Simulation summary

antifluorite K2Se (Fm-3m) was studied in GW (G₀W₀@PBE), where its calculated smallest direct gap equals 4.117 eV.
Within PBE0@PBE, In$_{2}$LaN$_{3}$ (P$\bar{3}$m1, trigonal) is found to have a calculated smallest direct gap of 2.150 eV.